Compound, Case, Method, Energy of the relaxed cation relative to the cation at the neutral geometry [eV]
gaseous InH2(NHtBu), name: (tert-butylamido)dihydridoindium, ωB97M-V//ωB97X-D3(BJ), -0.53